Calculated properties

| formula | symmetry | method | result |
|---|---|---|---|
| Ce2O12W3 | #15 | r²SCAN+U | B/G 2.07; longitudinal acoustic velocity 4.00 km s⁻¹; transverse wave speed c_T 2.17 km s⁻¹; Debye sound velocity v_D 2.42 km s⁻¹; Debye characteristic temperature 293 K; minimum phonon thermal conductivity 0.77 W/(m·K) |
| rubidium cobalt trichloride (RbCoCl3) | #194 | r²SCAN+U+rVV10 | occupation n_4p per Rb atom 6.0; normalized first moment of the occupied Rb 4p projected density of states about the VBM -9.07 eV; occupation n_3d per Co atom 7.2; normalized first moment of the occupied Co 3d projected density of states about the VBM -3.01 eV; occupation n_3p per Cl atom 5.6; normalized first moment of the occupied Cl 3p projected density of states about the VBM -1.95 eV |
| Ca12Cu6Al | Im-3 | r2SCAN | volume-normalized absorption cross section of a small nanosphere in water (400–700 nm) 40 μm²/μm³; volume-normalized absorption cross section of a small nanosphere in water (700–1350 nm) 6.8 μm²/μm³ |
| Ag3Sc2Se6Y | #12 | r2SCAN | cell volume per atom 22.7 Å³/atom |
| Ac3CeO8Rb4 | #166 | r²SCAN+U | spontaneous magnetization 0.035 T |
| FeHfSc2 | #63 | r2SCAN | mean Sc Bader volume 13.2 Å³; mean Hf Bader volume 27.5 Å³; mean Fe Bader volume 26.3 Å³ |
| GaPS2Se2 | #1 | r²SCAN+rVV10 | bulk elastic modulus 28 GPa |
| RbMgH3 | R-3m | HSE06 | calculated direct band gap 4.47 eV; calculated E_g (with SOC) 3.83 eV |